Calculations on K2NiF4-type Ca2SiO4 in I4/mmm (+2% biaxial strain in the (110) plane) with PBEsol yield a lattice constant a of 3.589 Å, a lattice constant c of 11.84 Å, a density of 3.752 g/cm³, a mean distance to the nearest neighbour of 1.967 Å, a shortest distance from Ca to its first shell of neighbours of 2.360 Å and a longest distance from Ca to its first shell of neighbours of 2.576 Å. Experiment gives Ca2SiO4 (K2NiF4 type, I4/mmm) a = 3.564, c = 11.66 Å (synthesized at 22-26 GPa, powder X-ray diffraction). Experiment gives unstrained Ca2SiO4 (II, orthorhombic) a density of 3.28 g/cm³ (298 K).